Simulation summary

compound, space group, system, theory, result
Y2PtAl6Ge4, R-3m, -, SOGGA11, electronic density of states near the Fermi level (within about 0.4 eV) 0.226 states/eV per atom
ScZrTi2P2, I4mm, "neutral P vacancy defect (next to 4 Sc, 4 Ti and 1 Zr), simulation box of 30 atoms", r²SCAN, electronic density of states near the Fermi level (within about 0.4 eV) 0.723 states/eV per atom
Ti5Nb5Si6, Amm2, "Ta substituting for Nb (next to 6 Nb, 5 Si and 4 Ti), 1 in 10", r²SCAN, electronic density of states near the Fermi level (within about 0.4 eV) 0.736 states/eV per atom
TcSi, P213, -, optB86b-vdW, electronic density of states near the Fermi level (within about 0.4 eV) 0.694 states/eV per atom
ZrTaW4, P63mc, -, r²SCAN+SOC, electronic density of states near the Fermi level (within about 0.4 eV) 0.582 states/eV per atom; formation energy referenced to the P63/mmc phases of TaW2 and ZrW2 -3.565 meV atom⁻¹
Rh3CoAl4, P4/mmm, "neutral O at an interstitial site, simulation box of 32 atoms", HSEsol, electronic density of states near the Fermi level (within about 0.4 eV) 0.161 states/eV per atom; spin polarization P close to the Fermi level 23.64 %; total magnetic moment per cell 2.244 μB; maximum local spin moment 1.146 μB
distrontium cuprate (Sr2CuO3), Immm, "Nb-for-Cu substitution, substitution level 1/5", r²SCAN+D3(BJ), electronic density of states near the Fermi level (within about 0.4 eV) 0.165 states/eV per atom
ZrAuGa2, P4/mmm, "Cd substituting for Ga, 1 in 16", HSE, electronic density of states near the Fermi level (within about 0.4 eV) 0.327 states/eV per atom
HfTiNbSi6, Cm, "neutral Si vacancy defect (next to 4 Hf, 1 Nb and 4 Si), simulation box of 36 atoms", HSE, electronic density of states near the Fermi level (within about 0.4 eV) 0.475 states/eV per atom
Sb3Se4, R-3m, "S-for-Se substitution (3-fold site), substitution level 1/16", BEEF-vdW, electronic density of states near the Fermi level (within about 0.4 eV) 0.409 states/eV per atom
LaCo12B6, R-3m, "neutral Co vacancy (3-fold site), 38-atom cell", r²SCAN, electronic density of states near the Fermi level (within about 0.4 eV) 0.635 states/eV per atom; spin polarization P close to the Fermi level -31.75 %; total magnetic moment per cell 19.17 μB; maximum local spin moment 1.554 μB
Mo3VS3Te5, P1, -, mBEEF, electronic density of states near the Fermi level (within about 0.4 eV) 0.307 states/eV per atom
SrY4Se5, R-3m, "Lu-for-Y substitution (site 2 of 2), with 25% lutetium", rMS-RPBEl, electronic density of states near the Fermi level (within about 0.4 eV) 0.399 states/eV per atom
RhCo2Ni3Al6, Amm2, "Ga-for-Co substitution (site 2 of 2), substitution level 1/4", r²SCAN+rVV10, electronic density of states near the Fermi level (within about 0.4 eV) 0.363 states/eV per atom; spin polarization P close to the Fermi level -9.09 %; total magnetic moment per cell 3.158 μB; maximum local spin moment 1.099 μB
CaAg6Al6, C2/m, "neutral Ca-on-Ag antisite (site 1 of 3), 26-atom cell", GGA-PBEsol, electronic density of states near the Fermi level (within about 0.4 eV) 0.271 states/eV per atom
Mn5Si3-type Y5Si3, -, "Pb-for-Si substitution, substitution level 1/12", v2-sregTM, electronic density of states near the Fermi level (within about 0.4 eV) 0.629 states/eV per atom